With r²SCAN, we obtain for CsMgTlTe₂(010) (space group #12) (4.7 Å thick) a computed lowest direct bandgap of 2.579 eV.